Simulation summary

[RPBE] HgC2Se2 (Pc) (remark: doubtful: it includes the strain energy of another functional's geometry): ΔHf = 0.57 eV/atom
[PBE] TiSi2O6 (C222), -0.8% uniaxial strain parallel to [010]: ΔE vs. the undeformed cell = 0.297 meV atom⁻¹, σ (uniaxial, tension positive) = -0.630 GPa
[TPSS] delta-TaN: ΔHf = -0.89 eV/atom [lab value: TaN (phase not stated): formation enthalpy = -58.2 kcal/mol (298 K)]
[PBE] Ca2ZrTiO6 (P4/mmm): V/N = 13.0 Å3/atom
[PBE] Co4Hf4Ge7 (I4/mmm) (remark: doubtful: the average over energy may be far from the value at the Fermi level itself, and can even change the other way): mean density of states in a window of roughly ±0.4 eV centred on EF = 0.559 states/eV per atom
[PBEsol] VTaNbC3 (C2/m), C2/m order with 67% unlike pairs: V/N = 10.3 Å3/atom
[PBEsol] Co3Ni2Si10 (Immm), (001) in-plane biaxial strain of +3%, no out-of-plane cell relaxation (remark: doubtful): ΔE vs. the undeformed cell = 28.26 meV atom⁻¹
[GW (G0W0@LDA)] BaPbO2 (P4/mmm): calculated direct gap Eg,dir = 1.336 eV